Calculated properties

| compound | space group | system | method | binding energy relative to the Fermi level [eV] | core-level binding energy shift [eV] | initial-state contribution to the core-level shift [eV] | screening contribution to the core-level shift [eV] |
|---|---|---|---|---|---|---|---|
| Ni3Sn-type Ti3In | - | In 3d level, reference: indium, in space group 139 | DFT (r2SCAN) | 443.02 | -0.88 | -0.81 | -0.06 |
| orthorhombic ScPtZn | #63 | Pt 4f level, reference: platinum, in space group 225 | DFT (r2SCAN) | 71.96 | 0.89 | 0.20 | 0.69 |